DFT results

Task: estimate the RPBE//r²SCAN+rVV10 result for the reaction BuCN → C5H8N* + H* (by C-H scission; BuCN = pentanenitrile) on bare Cu(111) (0.88 nm² cell) (remark: r2SCAN+rVV10 missed its lab check on barriers).
Answer: activation barrier (from the adsorbed state) 1.55 eV and transition-state energy (relative to the separated reactants) 1.79 eV

Q: What does r²SCAN+rVV10 give for an O atom (in C5MoO5; bonded to C, and to 2 Mo of the surface) of the adsorbed product of the step Mo(CO)6 → Mo(CO)5* + CO* on clean Mo(110) (adsorption density 0.89 nm⁻²) (remark: the product may have lower forms)?
A: The bond length O-C is 1.35 Å, the shortest bond length O-Mo (to the surface) is 2.12 Å, the longest bond length O-Mo (to the surface) is 2.27 Å and the height above the adsorbate-free surface's top heavy atom is 1.8 Å.

Q: What does ωB97M(2)//PBE0-D3(BJ) give for the gas-phase reaction BCl3(py) → BCl3 + pyridine (py: pyridine) (remark: this method missed its lab check)?
A: The bond dissociation enthalpy at 298 K is 114.4 kJ/mol.

Q: What does r²SCAN+rVV10//rev-vdW-DF2 give for SiHCl on (010)-oriented ScSi with a mixed Sc/Si terminating layer (crystal axes chosen so that c < a < b) (remark: the same calculation in rev-vdW-DF2 missed its lab check; some starts fell apart, so it may be short-lived)?
A: The formation energy (against SiH4(g), HCl(g) and H2(g)) is -1.70 eV.

Q: What does RPBE give for Cu segregated at the Σ5 (210)[001] symmetric tilt grain boundary in fcc Al (one solute per 0.89 nm² of boundary area) (remark: the same calculation in r2SCAN missed its lab check)?
A: The segregation energy from a substitutional site in bulk Al (negative if bound) (most stable site) is -0.47 eV.

Q: What does HSE06 on r²SCAN geometries give for a Zn atom (bonded to 5 O; 3.24 Å from the defect) at an O vacancy (charge +2; the missing O was bonded to 2 In and 2 Zn; nearest metals In at 2.1 Å, Zn at 2.6 Å, Zn at 2.6 Å, In at 2.7 Å and Zn at 3.2 Å) in a-In-Zn-O (cation ratio In:Zn = 1:3) (remark: such values missed their lab check; a learned potential made the glass; includes a lasting rearrangement of the glass)?
A: The quadrupole coupling C_Q of ⁶⁷Zn is 23.5 MHz.

Task: estimate the DFT (r2SCAN) result for NiAl [Pm-3m] (in compression along [100], other stresses relaxed).
Answer: volume change (at 0.8% compressive strain) -0.2 %, volume change (at 2% compressive strain) -0.5 %, volume change (at 4% compressive strain) -1.0 %, volume change (at 6% compressive strain) -1.5 %, volume change (at 8% compressive strain) -2.0 % and volume change (at 10% compressive strain) -2.6 %

Task: estimate the DFT (r2SCAN) result for the O_{N} defect in beta-trisilicon tetranitride (3-coordinate N site, mean N–Si bond length 1.73 Å, spin-only moments 0 μB (charge +1) and 1 μB (charge 0)) (remark: one charge is never the lowest (negative U); one vibration describes it poorly; such values missed their lab check).
Answer: Huang Rhys factor (charge +1, from the geometry of charge 0) 43, effective phonon energy (charge +1, along the +1/0 configuration coordinate) 59 meV, effective phonon energy (charge 0, along the +1/0 configuration coordinate) 40 meV and emission width at 0 K (hole capture at charge 0) 0.54 eV

Task: estimate the rev-vdW-DF2 result for N(CH3)2 adsorbed on Si-terminated Mo3Si(110).
Answer: shortest bond from adsorbate N to surface Si 1.86 Å, shortest bond from adsorbate N to surface Mo 2.39 Å, longest C-H bond length within the adsorbate 1.10 Å and C-N bond length within the adsorbate 1.48 Å

Q: What does TASK give for an O vacancy with added 2 H near the interface of amorphous Al2O3 on amorphous InGa3Zn2O8 (0.3 Å into the amorphous InGa3Zn2O8 from interface 1) (remark: one site in one model; a metastable level in HSE06; the glass itself may hold the carrier; the same calculation in HSE06 missed its lab check)?
A: The transition level above valence band of amorphous InGa3Zn2O8 (+1/0) is 0.49 eV.

Task: estimate the r²SCAN ΔSCF result for interstitial H in diamond cubic Si [Fd-3m] (charge -1, atom: Si with 1 H at 1.68 Å and 4 Si at 2.34 to 2.53 Å, 1.7 Å from the defect) (remark: such values missed their lab check; one k-point can split like atoms by about 0.3 eV; the frozen core may make Si's shifts 10 to 20% too large).
Answer: core-level Si 2p binding-energy shift (relative to the perfect crystal) -0.44 eV, initial-state part of the Si 2p shift (relative to the perfect crystal) -0.45 eV and final-state (screening) part of the Si 2p shift (relative to the perfect crystal) 0.01 eV

Q: What does scalar-relativistic LDA give for a free pair of neutral rubidium and cesium atoms (lowest-lying state found, measured from the free-atom dissociation limit) (remark: not checked against measurements)?
A: The interaction energy (3.75 Å apart) is -0.513 eV.

Task: estimate the ωB97M-V/SMD//B3LYP-D4 result for the aqueous cleavage of the Si-O bond of SiF3-OGe(OH)3 (a cluster model of SiGe's oxide) by HF2⁻ (3 further explicit waters, etchant at 1 mol/L, associative path) (remark: this method missed its lab check).
Answer: Gibbs energy barrier at 25 °C (largest rise from the reactants or any minimum reached first) 23.9 kJ/mol and log10 of the Eyring rate per bond in s⁻¹ (25 °C, 1 mol/L of etchant) 8.6

Q: What does r²SCAN+rVV10 give for AFE Pbca Hf0.5Zr0.5O2 containing substitutional N (3.12% of anion sites) and compensating O vacancies (1.56% of O sites) (zero external stress, random alloy modelled by one Hf16Zr16O61N2 SQS)?
A: The effective coordination number of Hf is 6.7, the mean bond length of Hf is 2.133 Å, the effective coordination number of Zr is 6.8, the mean bond length of Zr is 2.149 Å, the effective coordination number of O is 3.4 and the mean bond length of O is 2.140 Å.

Task: estimate the HSE06 ΔSCF on r²SCAN+rVV10 geometries result for a surface Al atom (bonded to 3 O, and to C and Al of the adsorbate; 0.4 Å above the adsorbate-free surface's top heavy atom) beside intact adsorbed AlEt3 on bare, unpassivated (0001) surface of the α polymorph of Al2O3 (adsorption density 0.73 nm⁻²) (remark: its lab check passed, but had no case like this; at best metastable, as a reacted form is lower).
Answer: core-level Al 2p3/2 binding-energy shift (relative to the substrate's own line) -0.56 eV

Task: estimate the DFT (r2SCAN) result for GaN (wurtzite), Y content 16.7% of cation sites ((0001) film, equibiaxial strain +1%, one SQS realization, cell contents Ga40Y8N48) (remark: not checked against measurements).
Answer: lattice constant a 3.325 Å and lattice constant c 5.217 Å

Q: What does B2GP-PLYP-D3(BJ)//ωB97X-D3(BJ) give for gaseous ICl (name: iodine monochloride) (remark: not checked against measurements)?
A: The vertical ionization energy is 9.94 eV, the adiabatic ionization energy is 9.92 eV, the vertical electron affinity is 1.26 eV, the adiabatic electron affinity is 2.51 eV and the anion vertical detachment energy is 3.42 eV.

Q: What does HSE06 on r²SCAN geometries give for an In atom (neighbours O at 2.13, 2.15, 2.17, 2.18, 2.19 and 2.22 Å; nearest metal Zn at 2.86 Å; 4.42 Å from the defect) at interstitial H (charge 0; as H on metal; nearest metals Zn at 1.8 Å, In at 2.0 Å, Zn at 2.8 Å, Zn at 2.9 Å and Zn at 3.0 Å) in a-In-Zn-O (cation ratio In:Zn = 1:5) (remark: a learned potential made the glass; the structure isn't a minimum in HSE06; this form is never the stable one in HSE06)?
A: The net s spin on the atom (in its PAW sphere) is -0.001 electrons, the net p spin on the atom (in its PAW sphere) is 0.000 electrons and the net d spin on the atom (in its PAW sphere) is 0.001 electrons.

Q: What does r²SCAN-D4//ωB97X-D3(BJ) give for the gas-phase ion-pair formation e⁻ + Mo(NtBu)2F2 → Mo(NtBu)F2⁻ + NtBu⁺ (rearranged) + e⁻ (remark: not checked against measurements)?
A: The thermochemical threshold energy at 0 K is 9.42 eV.

Task: estimate the TASK on r²SCAN+rVV10 geometries result for (111)-oriented polar orthorhombic ZrO2 (space group Pca2_1) between short-circuited nitrogen-terminated WN(0001) electrodes (film: 6 cation layers, single domain, electrodes: NiAs-type WN strained to film, interfaces: abrupt, polarization reference: cubic fluorite) (remark: the same calculation in HSE06 missed its lab check; an electrode reconstructed).
Answer: electron barrier (interface that the polarization points away from) 4.27 eV, electron barrier (interface that the polarization points toward) 3.22 eV, hole barrier (interface that the polarization points away from) 0.73 eV and hole barrier (interface that the polarization points toward) 1.78 eV

Q: What does DFT (r2SCAN) give for the I2 stacking fault on (0001) in indium mononitride (InN) [P6_3mc] (ε_zz = −3% (z ∥ plane normal), enthalpy at the corresponding fixed σ_zz)?
A: The expansion normal to the fault is 0.058 Å and the step in an electron's potential energy across the fault (going towards the cation face) is -0.273 eV.

Q: What does HSE06 on r²SCAN geometries give for boron-doped Si3Ge (P-4m2) containing 7.5×10²⁰ cm⁻³ of substitutional B_Si (2.08% of that sublattice) (ordered alloy, periodic array of neutral dopants, site beside 4 Si, at the undoped r2SCAN lattice, site symmetry -42m, no spin-orbit coupling) (remark: not checked against measurements; another form is close in energy, and other methods may prefer it)?
A: The Fermi level below the valence band edge (undoped host with as many holes in jellium) is 0.295 eV.

Q: What does DFT (r2SCAN) give for an O atom (bonded to 1 Ga and 2 Zn; 3.66 Å from the defect) at an O vacancy (charge 0; the missing O was bonded to 1 Ga and 2 Zn; nearest metals Zn at 1.3 Å, Ga at 1.8 Å, Zn at 2.8 Å, Ga at 3.0 Å and Zn at 3.1 Å) in a-Ga-Zn-O (cation ratio Ga:Zn = 2:1) (remark: not checked against measurements; a learned potential made the glass; includes a lasting rearrangement of the glass; with the core hole its sign may differ)?
A: The initial-state O 1s binding-energy shift (relative to its element's mean in the defect-free film) is -0.11 eV and the initial-state O 1s binding-energy shift (relative to the same atom without the defect) is 0.09 eV.

Task: estimate the ωB97M-V//ωB97X-D3(BJ) result for gaseous GeCl2(OPh) (name: dichloro(phenoxo)germanium) (remark: not checked against measurements).
Answer: adiabatic ionization energy 7.99 eV

Task: estimate the hybrid DFT (HSE06) result for Cl_S point defect in suspended monolayer 2H-WS2 (remark: not checked against measurements).
Answer: formation energy when neutral (from Cl2 gas and α-S) 1.82 eV

Task: estimate the DD-r²SCAN result for V_{O}-mediated N_{O} diffusion in hexagonal lanthanum sesquioxide (path: the lowest for long-range travel within one plane, charge -1) (remark: not checked against measurements).
Answer: migration barrier 1.90 eV

Q: What does DFT (r2SCAN) give for defect complex of an oxygen vacancy and an added fluorine atom near the a-SiO2/a-InGaZnO4 heterointerface (model 2) (depth in a-SiO2 = 0.5 Å, relative to interface 2) (remark: one site in one model; includes a wider rearrangement of the stack; not checked against measurements)?
A: The binding energy (positive if bound) relative to interstitial F 5.4 Å into the amorphous SiO2 (Fermi level at the VBM of amorphous InGaZnO4) is 3.03 eV, the binding energy (positive if bound) relative to interstitial F 5.4 Å into the amorphous SiO2 (Fermi level at mid-gap of amorphous InGaZnO4) is 3.79 eV and the binding energy (positive if bound) relative to interstitial F 5.4 Å into the amorphous SiO2 (Fermi level at the CBM of amorphous InGaZnO4) is 4.23 eV.

Q: What does rev-vdW-DF2 give for the reaction AlH2(Me-amd)* → AlH2* + Me-amd* on Al-terminated RuAl(100) (Me-amd: N,N'-dimethylacetamidinate) (remark: the saddle is mainly another motion than the bond's breaking)?
A: The Al-N distance in the transition state (breaking bond) is 2.11 Å, the magnitude of the transition state's imaginary frequency (rigid slab) is 252 cm-1, the net Bader charge on the adsorbate in the transition state is -0.85 e and the zero-point correction to the forward barrier is -0.06 eV.

Task: estimate the DFT (PBEsol) result for randomly placed interstitial N atoms in elemental tantalum (Ta) [Im-3m] (concentration of 12.0 per 100 host sites).
Answer: density 16.5 g/cm³ and volume change from the perfect crystal with as many sites (uncertain by 0.5 points or more) 4.7 %

Task: estimate the LAK on r²SCAN geometries result for a Zn atom (bonded to 5 O at 1.95 to 2.19 Å) in InGaZnO4 in a low-density amorphous state at 5.53 g/cm³ (undefected host, quenched structure no. 2) (remark: such values missed their lab check; a learned potential made the glass).
Answer: quadrupole coupling C_Q of ⁶⁷Zn -19.7 MHz

Task: estimate the DFT (r2SCAN) result for Te-doped 4H-SiC (P6₃mc, 1.0×10²¹ cm⁻³, 2.08% of C sites substituted) (periodic array of neutral dopants, site beside 4 Si (hexagonal), at the undoped r2SCAN lattice, second-lowest competing form, site symmetry 3m) (remark: not checked against measurements).
Answer: energy relative to the preferred form with site symmetry m 0.24 eV, mean nearest-neighbor distance of Te 2.377 Å, shortest nearest-neighbor distance of Te 2.360 Å, longest nearest-neighbor distance of Te 2.383 Å and displacement of Te from the lattice site 0.05 Å

Q: What does HSE06 ΔSCF on r²SCAN geometries give for an In atom (with a share of the trapped electrons; neighbours O at 2.09, 2.16 and 2.33 Å; nearest metal Zn at 2.63 Å; 4.2 Å from the defect) at interstitial H (charge -1; as a hydroxyl; nearest metals Ga at 2.2 Å, Zn at 2.2 Å, Ga at 2.5 Å, Zn at 2.6 Å and In at 3.1 Å) in amorphous indium gallium zinc oxide with an atomic ratio of In:Ga:Zn = 4:2:3 (remark: not checked against measurements; a learned potential made the glass; metals trap two of the electrons, and in HSE06 such forms are almost never as stable as charge +1; includes a lasting rearrangement of the glass; without the cell's charged background, about 0.2 eV higher per unit of positive charge)?
A: The core-level In 3d binding-energy shift (relative to its element's mean in the defect-free film) is 0.09 eV.